Crystal  Symmetry  Functional  Remark  Result
Ti3NbC2N2  Pmm2  DFT-PBEsol  -  total magnetic moment per atom 0.1 μ_B/atom
CsAsN2  Fd-3m  DFT (LDA)  doubtful: the gap is so narrow that the bands may be inverted  directional harmonic mean hole mass ⟨1/m_h*⟩⁻¹ 0.993 mₑ